Calculations on zinc blende GaN with Zn on 4.17% of the cation sites and Ge on 4.17% of the cation sites (stress-free, one quasi-random Ga44Zn2Ge2N48 cell) with HSE06 on r2SCAN+rVV10 geometries (remark: not checked against measurements) yield a highest occupied level relative to that of the wurtzite phase, aligned at the anions of 0.36 eV and a ΔCBM vs. wurtzite, anion alignment of -0.20 eV.
Calculations on SiH₃Cl(a) → SiH₂Cl(a) + H(a) on Si-terminated TaSi₂(101̄2) predosed to a coverage of 9.2 Cl atoms/nm² (1.53 nm² surface supercell) with optB88-vdW//rev-vdW-DF2 (remark: the same calculation in rev-vdW-DF2 missed its lab check on clean surfaces' barriers; the layer has a lower arrangement that the search missed; the barrier may be too high, as the path starts above the reactants' lowest state; the surface itself rearranges; counts from the reactant's rearranged layer; the top may be too high, as its layer is in a higher form than the reactant's; may include a further rebuilding of the surface; the layer is metastable) yield an apparent activation barrier, referenced to the gas-phase reactant of 1.40 eV.
Calculations on a bilayer of GaSe-type Ga2SSe (S-Ga-Ga-Se from the bottom) on H-MoTe2 sliding from AbA BccB to AbA CaaC stacking (atomic planes listed from the bottom, A/B/C for anions, layers strained to share one in-plane unit cell) with rev-vdW-DF2 (remark: not checked against measurements) yield a lattice constant of 3.603 Å, a change in electrostatic potential difference across the slab (vacuum above minus vacuum below) of 74.0 mV and a 2D ferroelectric polarization (half the magnitude of the out-of-plane dipole change per area on switching) of 0.328 pC/m.
Calculations on a Ga-for-Zn substitution in ordered Mg₀.₅Zn₀.₅O (Pmc2₁, No. 26) (alloy with an ordered atomic arrangement) with DD-RSH-CAM yield a nearest-neighbour Ga–O distance, charge state +1 of 1.85 Å and an off-center displacement of Ga (charge state +1) of 0.00 Å.
With DFT-r2SCAN, we obtain for P on In's site next to P on In's site in zinc-blende InP (F-43m) (charge +2, Cs symmetry, local vibrational mode: the 4th highest of 12 found about its light atoms, shared by the defect's P and P) (remark: the defect has a further local mode, which wasn't calculated; further local modes may be missing; may depend on the cell's size and k-points) a proportion of the vibrational mode's kinetic energy localised on one phosphorus atom 2.25 Å from the defect's phosphorus of 0.03, a proportion of the vibrational mode's kinetic energy localised on one phosphorus atom 2.23 Å from the defect's phosphorus of 0.03 and an angle between the atomic displacement and a ⟨110⟩ axis, on the defect P with the shorter nearest-P distance of 2 deg.
With r2SCAN on HSE06 geometries, we obtain for the Ti-vacancy pair (Ti_Hf–V_O) in hafnia (Pca2₁, No. 29) (charge -2, spin 1, on the O site with 4 Hf at a mean 2.18 Å, about C1 symmetry, nucleus: Hf with 6 O at 2.03 to 2.23 Å, 3.72 Å from the atom with the most spin) (remark: the electron may be partly the host's own) a Voronoi atomic spin population ρ of 0.025 electrons.
With r2SCAN+rVV10, we obtain for the reaction H2S(g) → S(surface) + H2(g) on initially clean TiN(100) after adsorption of 5.6 S atoms per nm² (surface unit cell of 0.71 nm²) (remark: not checked against measurements; a rebuilt layer, which a real surface needn't reach) an average reaction energy from zero to this coverage of -0.68 eV.
With r2SCAN on HSE06 geometries, we obtain for the As-Ga pair (As_Si–Ga_Si) in quartz (silicon dioxide) (P3₂21, No. 154) (charge +1, spin 1/2, about C1 symmetry, nucleus: As with 4 O at 1.65 to 1.68 Å, part of the defect, 4.39 Å from the atom with the most spin) (remark: HSE06, which gave the structure, may spread the hole too far; the isotropic part lacks core polarization; in a test radical the isotropic part was over 25% off the all-electron value) an isotropic hyperfine coupling to arsenic-75 of -3.39 MHz and an axial component T of the As-75 hyperfine tensor (A∥ = a_iso + 2T) of 0.10 MHz.